Calculations on an In atom (bonded to 5 O; 3.34 Å from the defect) at an O vacancy (charge +2; the missing O was bonded to 1 In and 3 Zn; nearest metals Zn at 1.7 Å, Zn at 1.9 Å, Zn at 2.5 Å, In at 2.7 Å and Zn at 3.3 Å) in amorphous ternary oxide containing indium and zinc in a mole ratio of 1 to 5 with r2SCAN meta-GGA (remark: not checked against measurements; a learned potential made the glass; includes a lasting rearrangement of the glass; without the cell's charged background, about 0.2 eV higher per unit of positive charge; with the core hole its sign may differ) yield an initial-state In 1s core-level binding energy shift relative to the In average in the defect-free film of 0.06 eV and an initial-state In 1s core-level shift (CLS) from the same atom's binding energy in the pristine structure of 0.10 eV.

Calculations on gallium on the aluminum site neighboring hydrogen in an interstitial position in alpha-Al2O3 (R-3c, no. 167) (charge 0, spin 1/2, about C3 symmetry, nucleus: Ga with 1 H at 1.86 Å and 6 O at 1.93 to 2.05 Å, part of the defect, 1.86 Å from the atom with the most spin) with HSE06 hybrid DFT (remark: this charge is never the stable one) yield a ⁶⁹Ga quadrupolar coupling constant C_Q of 0.79 MHz, a Voronoi spin population of the atom of 0.005 electrons, a local s-channel spin population (PAW-sphere projection) of -0.006 electrons, a local p-channel spin population (PAW-sphere projection) of 0.005 electrons and a d-orbital spin population in the atom's PAW sphere of 0.016 electrons.